First-principles data

compound; case; functional; remark; result
the aqueous cleavage of the Si-N bond of Si(NHSiH3)2(OH)-NHSiH3 (a cluster model of silicon nitride) by water (helped by ethylenediamine); 3 further explicit waters, etchant at 1 mol/L, associative path; LC-ωPBE-D3(BJ)/SMD//B3LYP-D4; "this method missed its lab check; ωB97M-V's Si-N barriers are far below those from measured etch rates"; "Gibbs free energy of activation ΔG‡ at 25 °C for the greatest climb from the reactants or any previously reached minimum 65.3 kJ mol⁻¹; log10 of the Eyring rate constant per bond (s⁻¹) at 25 °C and 1 M etchant 1.3"
the aqueous cleavage of the Si-H bond of SiH(SiH3)2-H (a cluster model of silicon) by HF2⁻; no further explicit waters, etchant at 1 mol/L, associative path; DLPNO-CCSD(T)/CBS//B3LYP-D4 plus ωB97M-V/SMD solvation; "this method missed its lab check; with so few waters the separated reactants lie too high, so the etchant seems too reactive"; "Gibbs free energy of activation ΔG‡ at 25 °C for the greatest climb from the reactants or any previously reached minimum 79.4 kJ mol⁻¹; log10 of the Eyring rate constant per bond (s⁻¹) at 25 °C and 1 M etchant -1.1"
HF-assisted hydrolysis of the Si–Cl bond in SiCl3-Cl in aqueous solution; 3 further explicit waters, etchant at 1 mol/L, an alternative to the lowest path found, associative path; LC-ωPBE-D3(BJ)/SMD//B3LYP-D4; this method missed its lab check; Gibbs free energy of activation ΔG‡ at 25 °C for the greatest climb from the reactants or any previously reached minimum 60.4 kJ mol⁻¹
water-induced Si–Si backbond rupture in an aqueous medium at a Si(100) site modeled as SiH(OH)-Si on an edge of a Si10 cage with H termination; 3 further explicit waters, in pure water, direct path with no adduct; ωB97M-V/SMD//B3LYP-D4; this method missed its lab check; "Gibbs free energy of activation ΔG‡ at 25 °C for the greatest climb from the reactants or any previously reached minimum 78.9 kJ mol⁻¹; log10 of the Eyring rate constant per bond (s⁻¹) in pure water at 25 °C -1.0"
the aqueous cleavage of the Si-O bond of SiF3-OSi(OH)3 (a cluster model of SiO2) by HO2⁻ (keeping its O-O bond); 3 further explicit waters, etchant at 1 mol/L, associative path; LC-ωPBE-D3(BJ)/SMD//B3LYP-D4; this method missed its lab check; "Gibbs free energy barrier at 25 °C (largest rise from the reactants or any preceding minimum, including off-path minima) 55.4 kJ mol⁻¹; log10 of the Eyring rate constant per bond (s⁻¹) at 25 °C and 1 M etchant 3.1"
aqueous oxidation of the Si-Si bond of Si(OSiH3)3-SiH3 (a cluster model of silicon under its native oxide) by H2O2; 3 further explicit waters, etchant at 1 mol/L, one-step oxidation; ωB97M-V/C-PCM//B3LYP-D4; this method missed its lab check; "Gibbs free energy of activation ΔG‡ at 25 °C for the greatest climb from the reactants or any previously reached minimum 122.7 kJ mol⁻¹; log10 of the Eyring rate constant per bond (s⁻¹) at 25 °C and 1 M etchant -8.7"
water-induced Ge–Cl scission in Ge(OH)3-Cl under aqueous conditions; 3 further explicit waters, in pure water, an alternative to the lowest path found, associative path; ωB97M-V/SMD//B3LYP-D4; this method missed its lab check; Gibbs free energy of activation ΔG‡ at 25 °C for the greatest climb from the reactants or any previously reached minimum 28.6 kJ mol⁻¹
Si–O hydrolysis (cluster: SiF3-OSi(OH)2F, model for: SiO2, reagent and solvent: water); 3 further explicit waters, in pure water, an alternative to the lowest path found, associative path; ωB97M-V/C-PCM//B3LYP-D4; this method missed its lab check; Gibbs free energy of activation ΔG‡ at 25 °C for the greatest climb from the reactants or any previously reached minimum 34.5 kJ mol⁻¹
cleavage of the Zn–O bond of the Zn(OH)(H2O)2–OZn(OH)(H2O)2 cluster by NH3 in aqueous solution (model of In, Ga, Zn or Sn oxide, e.g. IGZO or ITO); 3 further explicit waters, etchant at 1 mol/L, a path on which the metal first binds the new group; ωB97M-V/SMD//B3LYP-D4; "this method missed its lab check; the metal has fewer neighbors than in many solids, so may react far more easily than its film; the metal may hold too few waters; ωB97M-V's barriers on metals are below measured ones; forms with a further bridge, which can be much lower, were left out"; "Gibbs free energy of activation ΔG‡ at 25 °C for the greatest climb from the reactants or any previously reached minimum 36.1 kJ mol⁻¹; log10 of the Eyring rate constant per bond (s⁻¹) at 25 °C and 1 M etchant 6.5"
Si cluster model Si(SiH3)3-H undergoing Si-H oxidation by peroxyacetic acid in water; 3 further explicit waters, etchant at 1 mol/L, one-step oxidation; PBE0-D3(BJ)/SMD//B3LYP-D4; "this method missed its lab check; B3LYP-D4 and ωB97M-V disagree, so the saddle may be misplaced"; "Gibbs free energy of activation ΔG‡ at 25 °C for the greatest climb from the reactants or any previously reached minimum 113.6 kJ mol⁻¹; log10 of the Eyring rate constant per bond (s⁻¹) at 25 °C and 1 M etchant -7.1"
aqueous cleavage of the Si-Si bond of Si(SiH3)(PH2)(OH)-SiH3 (a cluster model of silicon with phosphorus) by F⁻; 3 further explicit waters, etchant at 1 mol/L, associative path; PBE0-D3(BJ)/SMD//B3LYP-D4; this method missed its lab check; "Gibbs free energy of activation ΔG‡ at 25 °C for the greatest climb from the reactants or any previously reached minimum 73.5 kJ mol⁻¹; log10 of the Eyring rate constant per bond (s⁻¹) at 25 °C and 1 M etchant -0.1"
wet-etch reaction in which aqueous OH⁻ breaks the Si-Si bond of silicon modeled as a Si(SiH3)2F-SiH3 cluster; 3 further explicit waters, etchant at 1 mol/L, associative path; ωB97M-V/C-PCM//B3LYP-D4; "this method missed its lab check; rough, as its top isn't a saddle"; "Gibbs free energy of activation ΔG‡ at 25 °C for the greatest climb from the reactants or any previously reached minimum 23.8 kJ mol⁻¹; log10 of the Eyring rate constant per bond (s⁻¹) at 25 °C and 1 M etchant 8.6"
the aqueous cleavage of the Si-Ge bond of SiH(SiH3)2-GeH3 (a cluster model of SiGe) by HF2⁻; 3 further explicit waters, etchant at 1 mol/L, associative path; r²SCAN-D4/SMD//B3LYP-D4; "this method missed its lab check; a lower path may exist; ωB97M-V's barriers for Ge and SiGe are far above those from measured etch rates"; "Gibbs free energy of activation ΔG‡ at 25 °C for the greatest climb from the reactants or any previously reached minimum 104.4 kJ mol⁻¹; log10 of the Eyring rate constant per bond (s⁻¹) at 25 °C and 1 M etchant -5.5"
Si–Cl bond scission by OH⁻(aq) in the SiH2(SiH3)–Cl cluster representing a halogen-etched Si surface; 3 further explicit waters, etchant at 1 mol/L, direct path with no adduct; ωB97M-V/SMD//B3LYP-D4; "this method missed its lab check; rough, as its top isn't a saddle"; "Gibbs free energy of activation ΔG‡ at 25 °C for the greatest climb from the reactants or any previously reached minimum 28.9 kJ mol⁻¹; log10 of the Eyring rate constant per bond (s⁻¹) at 25 °C and 1 M etchant 7.7"
aqueous Sc(OH)2(H2O)-NHSc(OH)2(H2O) + HCl reaction (Sc–N cleavage, ScN cluster model); 3 further explicit waters, etchant at 1 mol/L, its parts already together, a path on which the metal first binds the new group; r²SCAN-D4/SMD//B3LYP-D4; "this method missed its lab check; the metal has fewer neighbors than in many solids, so may react far more easily than its film; the metal may hold too few waters; ωB97M-V's barriers on metals are below measured ones; forms with a further bridge, which can be much lower, were left out"; "Gibbs free energy of activation ΔG‡ at 25 °C for the greatest climb from the reactants or any previously reached minimum 51.4 kJ mol⁻¹; log10 of the per-bond transition state theory rate in s⁻¹ at 25 °C with 1 M preformed etchant complex 3.8"
aqueous Al(OH)F(H2O)-OAl(OH)2(H2O) + OH⁻ reaction (Al–O cleavage, Al2O3 cluster model); 3 further explicit waters, etchant at 1 mol/L, hydrolysis; ωB97M-V/SMD//B3LYP-D4; "this method missed its lab check; the metal has fewer neighbors than in many solids, so may react far more easily than its film; the metal may hold too few waters; ωB97M-V's barriers on metals are below measured ones; forms with a further bridge, which can be much lower, were left out"; "Gibbs free energy of activation ΔG‡ at 25 °C for the greatest climb from the reactants or any previously reached minimum 31.0 kJ mol⁻¹; log10 of the Eyring rate constant per bond (s⁻¹) at 25 °C and 1 M etchant 7.4"
the aqueous cleavage of the Al-O bond of [Al(OH)3-OSi(OH)3]⁻ (a cluster model of a silicate of Al) by HF with H3O⁺; 3 further explicit waters, etchant at 1 mol/L, its parts already together, a path on which the metal first binds the new group; ωB97M-V/SMD//B3LYP-D4; "this method missed its lab check; the metal has fewer neighbors than in many solids, so may react far more easily than its film; the metal may hold too few waters; ωB97M-V's barriers on metals are below measured ones; forms with a further bridge, which can be much lower, were left out"; "Gibbs free energy of activation ΔG‡ at 25 °C for the greatest climb from the reactants or any previously reached minimum 40.5 kJ mol⁻¹; log10 of the per-bond transition state theory rate in s⁻¹ at 25 °C with 1 M preformed etchant complex 5.7"
aqueous Y(OH)2(H2O)-OY(OH)2(H2O) + HF2⁻ reaction (Y–O cleavage, Y2O3 cluster model); 3 further explicit waters, etchant at 1 mol/L, a path on which the metal first binds the new group; ωB97M-V/SMD//B3LYP-D4; "this method missed its lab check; the metal has fewer neighbors than in many solids, so may react far more easily than its film; the metal may hold too few waters; ωB97M-V's barriers on metals are below measured ones; forms with a further bridge, which can be much lower, were left out"; "Gibbs free energy of activation ΔG‡ at 25 °C for the greatest climb from the reactants or any previously reached minimum 44.8 kJ mol⁻¹; log10 of the Eyring rate constant per bond (s⁻¹) at 25 °C and 1 M etchant 4.9"
H3PO4-facilitated splitting of the Si–N linkage of Si(NHSiH3)2(NH2)-NH2 (a molecular model of silicon nitride) by water in aqueous media; 3 further explicit waters, etchant at 1 mol/L, associative path; ωB97M-V/SMD//B3LYP-D4; "this method missed its lab check; ωB97M-V's Si-N barriers are far below those from measured etch rates"; "Gibbs free energy barrier at 25 °C (largest rise from the reactants or any preceding minimum, including off-path minima) 72.2 kJ mol⁻¹; log10 of the Eyring rate constant per bond (s⁻¹) at 25 °C and 1 M etchant 0.1"
aqueous cleavage of the Si-N bond of Si(NH2)2F-NHSiH3 (a cluster model of silicon nitride) by HO2⁻ (keeping its O-O bond); 3 further explicit waters, etchant at 1 mol/L, associative path; r²SCAN-D4/SMD//B3LYP-D4; "this method missed its lab check; probably overstates the barrier, as another protonated group would leave first; ωB97M-V's Si-N barriers are far below those from measured etch rates"; "Gibbs free energy barrier at 25 °C (largest rise from the reactants or any preceding minimum, including off-path minima) 48.9 kJ mol⁻¹; log10 of the Eyring rate constant per bond (s⁻¹) at 25 °C and 1 M etchant 4.2"
aqueous Si(OSiH3)(OH)F-OSiH3 + HF reaction (Si–O cleavage, SiO2 cluster model); 3 further explicit waters, etchant at 1 mol/L, an alternative to the lowest path found, associative path; LC-ωPBE-D3(BJ)/SMD//B3LYP-D4; this method missed its lab check; Gibbs free energy of activation ΔG‡ at 25 °C for the greatest climb from the reactants or any previously reached minimum 47.6 kJ mol⁻¹
the aqueous cleavage of the Ge-O bond of GeF3-OGe(OH)3 (a cluster model of GeO2) by HF; 3 further explicit waters, etchant at 1 mol/L, an alternative to the lowest path found, associative path; ωB97M-V/C-PCM//B3LYP-D4; "this method missed its lab check; rough, as a constrained structure stands in for a saddle"; Gibbs free energy of activation ΔG‡ at 25 °C for the greatest climb from the reactants or any previously reached minimum 35.5 kJ mol⁻¹
aqueous-phase Si–N bond breaking by HF in silicon nitride modeled by the Si(OH)3-NHSi(OH)3 cluster; 3 further explicit waters, etchant at 1 mol/L, associative path; PBE0-D3(BJ)/SMD//B3LYP-D4; "this method missed its lab check; ωB97M-V's Si-N barriers are far below those from measured etch rates"; "Gibbs free energy of activation ΔG‡ at 25 °C for the greatest climb from the reactants or any previously reached minimum 44.9 kJ mol⁻¹; log10 of the Eyring rate constant per bond (s⁻¹) at 25 °C and 1 M etchant 4.9"
the aqueous cleavage of the Ge-N bond of Ge(OH)3-NHGeH3 (a cluster model of germanium oxynitride) by HF2⁻; 3 further explicit waters, etchant at 1 mol/L, an alternative to the lowest path found, associative path; LC-ωPBE-D3(BJ)/SMD//B3LYP-D4; this method missed its lab check; Gibbs free energy of activation ΔG‡ at 25 °C for the greatest climb from the reactants or any previously reached minimum 35.5 kJ mol⁻¹
aqueous Al(OH)2(H2O)-NHAl(OH)2(H2O) + HBr reaction (Al–N cleavage, AlN cluster model); 3 further explicit waters, etchant at 1 mol/L, its parts already together, direct path with no adduct; LC-ωPBE-D3(BJ)/SMD//B3LYP-D4; "this method missed its lab check; the metal has fewer neighbors than in many solids, so may react far more easily than its film; the metal may hold too few waters; ωB97M-V's barriers on metals are below measured ones; forms with a further bridge, which can be much lower, were left out"; "Gibbs free energy of activation ΔG‡ at 25 °C for the greatest climb from the reactants or any previously reached minimum 68.3 kJ mol⁻¹; log10 of the per-bond transition state theory rate in s⁻¹ at 25 °C with 1 M preformed etchant complex 0.8"
aqueous Si(OH)2F-OSi(OH)3 + HF2⁻ reaction (Si–O cleavage, SiO2 cluster model); 3 further explicit waters, etchant at 1 mol/L, associative path; DLPNO-CCSD(T)/CBS//B3LYP-D4 plus ωB97M-V/SMD solvation; this method missed its lab check; "Gibbs free energy of activation ΔG‡ at 25 °C for the greatest climb from the reactants or any previously reached minimum 37.5 kJ mol⁻¹; log10 of the Eyring rate constant per bond (s⁻¹) at 25 °C and 1 M etchant 6.2"
aqueous cleavage of the Si-O bond of Si(OH)2-O in the ring Si(OH)2O(Si(OH)2O)2 (a cluster model of strained SiO2) by acid hydrolysis with H3O⁺; 3 further explicit waters, etchant at 1 mol/L, an alternative to the lowest path found, associative path; ωB97M-V/SMD//B3LYP-D4; "this method missed its lab check; probably too high, as the hydronium must stay beside the bond"; Gibbs free energy of activation ΔG‡ at 25 °C for the greatest climb from the reactants or any previously reached minimum 92.7 kJ mol⁻¹
aqueous Ga(OH)2(H2O)-AsH2 + OH⁻ reaction (Ga–As cleavage, GaAs cluster model); 1 further explicit water, etchant at 1 mol/L, hydrolysis; DLPNO-CCSD(T)/CBS//B3LYP-D4 plus ωB97M-V/SMD solvation; "this method missed its lab check; the metal has fewer neighbors than in many solids, so may react far more easily than its film; the metal may hold too few waters; with so few waters the separated reactants lie too high, so the etchant seems too reactive; ωB97M-V's barriers on metals are below measured ones"; "Gibbs free energy of activation ΔG‡ at 25 °C for the greatest climb from the reactants or any previously reached minimum 93.6 kJ mol⁻¹; log10 of the Eyring rate constant per bond (s⁻¹) at 25 °C and 1 M etchant -3.6"
Si-O bond breaking by F⁻(aq) in SiO2 modeled as a Si(OSiH3)2F-OSiH3 cluster; 3 further explicit waters, etchant at 1 mol/L, associative path; r²SCAN-D4/SMD//B3LYP-D4; this method missed its lab check; "Gibbs free energy of activation ΔG‡ at 25 °C for the greatest climb from the reactants or any previously reached minimum 59.1 kJ mol⁻¹; log10 of the Eyring rate constant per bond (s⁻¹) at 25 °C and 1 M etchant 2.4"
acidic Si–Ge hydrolysis (cluster: Si(GeH3)(OH)2-GeH3, model for: SiGe, etchant: aq. H3O⁺); 3 further explicit waters, etchant at 1 mol/L, an alternative to the lowest path found, associative path; PBE0-D3(BJ)/SMD//B3LYP-D4; "this method missed its lab check; a structure keeps a stray imaginary mode; probably too high, as the hydronium must stay beside the bond; ωB97M-V's barriers for Ge and SiGe are far above those from measured etch rates"; Gibbs free energy of activation ΔG‡ at 25 °C for the greatest climb from the reactants or any previously reached minimum 129.0 kJ mol⁻¹
aqueous GeH2(SiH3)-OH + HF2⁻ reaction (Ge–O cleavage, SiGe cluster model); 3 further explicit waters, etchant at 1 mol/L, an alternative to the lowest path found, associative path; ωB97M-V/C-PCM//B3LYP-D4; "this method missed its lab check; rough, as a constrained structure stands in for a saddle"; Gibbs free energy of activation ΔG‡ at 25 °C for the greatest climb from the reactants or any previously reached minimum 60.5 kJ mol⁻¹
aqueous cleavage of the Al-O bond of Al(OH)2(H2O)-OSi(OH)3 (a cluster model of a silicate of Al) by oxalic acid; 3 further explicit waters, etchant at 1 mol/L, a path on which the metal first binds the new group; ωB97M-V/SMD//B3LYP-D4; "this method missed its lab check; the metal has fewer neighbors than in many solids, so may react far more easily than its film; the metal may hold too few waters; ωB97M-V's barriers on metals are below measured ones; forms with a further bridge, which can be much lower, were left out"; "Gibbs free energy of activation ΔG‡ at 25 °C for the greatest climb from the reactants or any previously reached minimum 56.9 kJ mol⁻¹; log10 of the Eyring rate constant per bond (s⁻¹) at 25 °C and 1 M etchant 2.8"